DFT results

PBEsol on HSE06 geometries gives interstitial Ag in wurtzite GaN (P63mc) (charge +2, spin 1/2, about Cs symmetry, nucleus: Ga with 4 N at 1.88 to 2.03 Å and 1 Ag at 2.53 Å, 4.24 Å from the atom with the most spin, mean of 2 alike) a CQ(⁶⁹Ga) of -30.6 MHz and a N↑ − N↓ in the atom's Voronoi cell of 0.001 electrons.